First-principles data

- Cu(111) bearing 1.1 terrace Br per nm², etch step *CuBr + *Br → CuBr2(g) (the Cu is an adatom, and takes Br from the terrace), in-plane supercell area: 0.88 nm2: RPBE//r²SCAN+rVV10 (remark: not checked against measurements; the open-shell product is less sure) net reaction energy after product desorption 1.66 eV, reaction energy of the product desorption step 1.80 eV
- a-SiO₂ surface at a coverage of 4.1 Si-CH₃ nm⁻², etch step (*O)3Si(CH3) + HF(g) + NH3(g) → (*O)3SiF + CH4(g) + NH3(g) (HF replacing CH3, with NH3 as the proton's relay), four-coordinate Si site, Si-O = 1.62/1.64/1.67 Å and Si-C = 1.85 Å in the initial state, 1.85 Å bond dissociates, 1.45 nm² periodic cell: HSE06-D3(BJ)//r²SCAN+rVV10 with a CCSD(T) cluster correction (remark: not checked against measurements; may include the release of crowding strain; one patch of a glass that a learned potential made; one site of one small amorphous model) overall reaction energy (isolated reactants to isolated products) -1.66 eV, reaction energy from separated reactants to adsorbed products -2.11 eV, energy change on desorption of both gaseous product molecules 0.45 eV
- reaction Ta((CH3)3CN)* → Ta(CH3C(CH2)(CH3)N)* + H* on Si-terminated TaSi2(10-12): rev-vdW-DF2 (remark: this method puts whole depositions too far uphill) reaction energy with each species adsorbed separately -0.03 eV
- bare W(110), reaction Mo(CO)6 → Mo(CO)5* + CO* at a full inhibitor layer of 1,2,4-triazole (bound by triazole → C2H3N3*; 2.7 per nm²), 1.48 nm² cell: r²SCAN+rVV10 (remark: not checked against measurements) E(adsorbed products) − E(separated reactants) -1.71 eV